r2SCAN+rVV10 gives orthorhombic Zn₂AsBr (space group Pbam) a net magnetization of 0.00 Bohr magnetons per atom.
r²SCAN predicts that rhombohedral Al₂Ti₃O₂N₄ (space group R3̄m) has a net magnetization of 0.00 Bohr magnetons per atom.
HSE06 gives monoclinic LaTaO₄ (lanthanum orthotantalate) (space group P2₁) a net magnetization of 0.00 Bohr magnetons per atom.
r²SCAN gives tetragonal Y₄Ge₂N (space group I4/mmm) a net magnetization of 0.00 Bohr magnetons per atom.